Q: What does GGA-PBEsol give for Al1 In2 N1 Sb2 [Imm2] (remark: doubtful)?
A: The density of states N(E) averaged over approximately E_F ± 0.2 eV is 0.338 states/eV per atom.